Simulation summary

formula & system & method & remark & result \\
\hline
alpha-aluminium oxide & Ir$_\text{i}$, charge +1 & r²SCAN & - & mean Bader charge on 2 Al atoms at 2.7 Å from the defect centre 2.50 e; q$_{Bader}$(Al) for one atom 2.8 Å from the defect center 2.51 e; q$_{Bader}$(Al) for one atom 2.9 Å from the defect center 2.51 e; q$_{Bader}$(Al) for one atom 3.0 Å from the defect center 2.51 e; q$_{Bader}$(O) for one atom 3.0 Å from the defect center -1.67 e; q$_{Bader}$(Al) for one atom 3.1 Å from the defect center 2.51 e \\
AlN(0001) with 75% F coverage relative to the top-layer Al sites & surface Al atom (bonded to 3 N, and to O of the adsorbate; 1.7 Å below the adsorbate-free surface's top heavy atom) beside intact adsorbed MeOH, coverage 1.00 per nm² & r2SCAN on r2SCAN+rVV10 geometries & the slab has an unscreened polarization field; a bond of the surface opens & ground-state q$_{Bader}$(Al) 2.43 e; q$_{Bader}$(Al) with the core hole (hole charge included) 2.74 e \\
hydroxylated m-HfO$_2$($\bar{1}$11) slab with 2.3 singly coordinated and 2.3 bridge-bonded OH groups per nm² of surface & Al atom (in C3H8AlO2; bonded to 2 O, and to 2 O of the surface) of the adsorbed product of the step O-AlMe(OiPr)* + H2O → O-Al(OH)(OiPr)* + CH4 (earlier: AlMe2(OiPr) monomer binds at O-H and loses Me as CH4), coverage 0.76 per nm² & r2SCAN on r2SCAN+rVV10 geometries & the product may have lower forms & ground-state q$_{Bader}$(Al) 2.47 e; q$_{Bader}$(Al) with the core hole (hole charge included) 2.96 e; adsorbate's uptake of Bader electrons in response to core ionisation (overstates the charge transfer) 0.29 \\
bare Al(111) & surface Al atom (bonded to 9 Al, and to Ta of the adsorbate; level with the adsorbate-free surface's top heavy atom) beside intact adsorbed TaCl5, coverage 0.91 per nm² & r2SCAN on r2SCAN+rVV10 geometries & - & ground-state q$_{Bader}$(Al) 0.15 e; q$_{Bader}$(Al) with the core hole (hole charge included) -1.44 e \\